Calculated properties

crystal & space group & case & method & remark & result \\
\hline
perovskite NaTaO3 & - & (001) film at -2% biaxial strain, space group Pnma, pseudocubic axes a ≤ b, single domain at 0 K and fixed strain & GGA-PBEsol & the same calculation in r2SCAN+rVV10 missed its lab check; a very soft mode makes the permittivity uncertain normal to the film; functionals disagree over twofold along one direction; the soft mode is very sensitive to the pseudopotentials & smallest principal value of the zero-frequency dielectric tensor 76.6; middle principal value of the diagonalised static permittivity tensor 82.4; largest principal zero-frequency dielectric constant 3960 \\
CrB-type VB & Cmcm & (111) top surface, current along [10-1], single crystal with fully diffuse surfaces & r²SCAN + a Boltzmann size-effect model & not checked against measurements; its bulk resistivity comes from a calculation that missed its lab check & thin-film resistivity at 295 K and 5 nm thickness 23.9 μΩ cm; thin-film resistivity at 295 K and 10 nm thickness 17.8 μΩ cm; thin-film resistivity at 295 K and 20 nm thickness 14.4 μΩ cm \\
isolated slab with 2 metal-atom layers built from bulk ferroelectric Pca21 Hf0.5Zr0.5O2 in the (001) orientation & - & polar axis c, Hf and Zr in alternate planes, in-plane lattice relaxed, with areas as cut, bare, faces named by its polarization as cut & r²SCAN+rVV10 & not checked against measurements & parent bulk phase energy with the monoclinic (P21/c) bulk set to zero 39.3 meV per cation \\
the gas-phase reaction Te(SiMe3)2 + H2O → Te(SiMe3)(OH) + SiHMe3 & - & - & PBE0-D3(BJ) & - & imaginary frequency of the transition state (absolute value) 1611 cm⁻¹; breaking O-H bond length in the transition state 1.231 Å; breaking Te-Si bond length in the transition state 3.089 Å; RTS(Si-H) for bond formation 1.841 Å; RTS(Te-O) for bond formation 2.203 Å \\
interstitial C near the SiO2/4H-SiC interfaces on both polar faces & - & 6.1 Å into the 4H-SiC from interface 2, the C face, (000-1), of 4H-SiC against SiO2, bonded to 1 C + 2 Si at charge +2, bonded to 4 Si at charge -2, Fermi level at the VBM of 4H-SiC, against graphite & r²SCAN & one site in one model; not checked against measurements & ΔEf, charge state +1 5.08 eV; ΔEf, charge state 0 6.22 eV \\
model 2 of the SiO2/Si(110) interface & - & O atom (bonded to 2 Si at 1.64 Å with an angle of 128°; 3.6 Å from the defect's centre; 3.1 Å into the amorphous SiO2 from the interface) at a Si dangling bond (backed by three O) (charge 0; spin moment 1 μB; 3.5 Å into the amorphous SiO2 from the interface) in a stack & HSE06 & one small model of the interface & IAO partial charge on O in the ground state -0.91 e \\
fluorinated monoclinic HfO2(-111) surface with 18.3 F atoms per nm² & - & one impact of a neutral 5 eV Cl atom, incident along the normal, on a line that passes 1.14 Å from F 1.0 Å above the top and 1.30 Å from Hf 0.5 Å below the top, slab at 0 K, depths below the host's highest atom, negative above it & r²SCAN molecular dynamics & the total energy wasn't well conserved; one trajectory, not a mean & kinetic energy of the substrate at t = 1.3 fs 0.00 eV; kinetic energy of the substrate at t = 13.3 fs 0.00 eV; kinetic energy of the substrate at t = 25.4 fs 0.02 eV; kinetic energy of the substrate at t = 36.8 fs 0.53 eV; kinetic energy of the substrate at t = 39 fs 0.78 eV; kinetic energy of the substrate at t = 60.8 fs 1.57 eV \\
the gas-phase dissociation nPr⁻ → C3H6 + H⁻ & - & parent molecule: propyl radical & ωB97M-V//ωB97X-D3(BJ) & not checked against measurements; the ion is at best metastable & dissociation energy at 0 K 0.55 eV \\
metal-ferroelectric-metal stack of (001)-oriented P4mm PbTiO3 and Pt(001) electrodes at zero bias & - & 17 cation planes thick, ending in TiO2, fcc Pt strained to fit the film, abrupt single-domain model, with Nb in place of all the outermost cations at its top interface, polarized away from the top interface, planes counted from the interface that the polarization points away from & r²SCAN+rVV10 & not checked against measurements & plane-resolved DOS at E = EF in cation plane no. 13 0.00038 per eV per cation; plane-resolved DOS at E = EF in cation plane no. 14 0.00092 per eV per cation; plane-resolved DOS at E = EF in cation plane no. 15 0.022 per eV per cation; plane-resolved DOS at E = EF in cation plane no. 16 0.033 per eV per cation; plane-resolved DOS at E = EF in cation plane no. 17 0.28 per eV per cation \\
Si dangling bond (back-bonded to two Ge and one Si) near the HfO2/SiO2/Si0.75Ge0.25(001) interface with Si0.75Ge0.25 strained to Si & - & 0.6 Å into the Si0.75Ge0.25 from interface 4, the lower (001) face of Si0.75Ge0.25 against SiO2, total charge 0, reaction: Si-H + HF → Si-F + H2 & HSE06 & one path at one site in one model; the products have a lower arrangement; not checked against measurements & reverse energy barrier 1.87 eV; energy of reaction (final minus initial state) -0.14 eV \\
Pt5P2 & C2/c & r2SCAN structure, axes b < c < a & r²SCAN with spin–orbit coupling + Boltzmann transport with a constant mean free path & not checked against measurements & transverse ordinary magnetoresistance Δρ/ρ0 (three-axis mean, B × mean free path = 100 T·nm) 3.5 %; transverse ordinary magnetoresistance Δρ/ρ0 (three-axis mean, B × mean free path = 1000 T·nm) 89 %; orbital contribution to the longitudinal magnetoresistance at Bλ = 100 T nm, averaged over x, y and z 1.5 %; orbital contribution to the longitudinal magnetoresistance at Bλ = 1000 T nm, averaged over x, y and z 32 % \\
ZrSi2 & Cmcm & interstitial H diffusion, no tunneling, in the slowest direction, along [010] & r²SCAN+rVV10 + harmonic transition-state theory on rescaled r²SCAN geometries and vibrations & not checked against measurements; most of the impurity would be trapped at vacancies, so a measured diffusivity would be lower & log10 of the diffusion coefficient in m²/s at 100 °C -14.5; log10 of the diffusion coefficient in m²/s at 400 °C -10.6; log10 of the diffusion coefficient in m²/s at 800 °C -8.8; activation energy for diffusion from the Arrhenius slope at 400 °C 0.65 eV; log10 D0 (D0 in m²/s, T = 400 °C) -5.8 \\